* cubic KCaHfNbO₆ (F4̄3m, #216): PBE0@PBE computed bandgap 5.10 eV
* monoclinic TaNbSe₅ (Cm, #8), uniaxial [001] strain of -1.5%: HSE06@PBE (remark: doubtful: the step to a band edge, which was taken from another method's bands, may not hold here) computed bandgap 1.04 eV
* trigonal WMoSe₂Te₂ (P3m1, #156): HSEsol computed bandgap 0.96 eV
* cubic YIr₂ (Fd3̄m, #227), fixed YAl₂ cell: rSCAN computed bandgap 0.00 eV; vs measured: unstrained YIr2 (Fd-3m): band gap 0 eV (a metal, no gap)